DFT results

Q: What does GGA-PBEsol give for silicon in P63/mmc?
A: The calculated bandgap energy is 0.00 eV.
Measurements on Si (diamond structure, Fd-3m) find a band gap of 1.1 eV (0 K).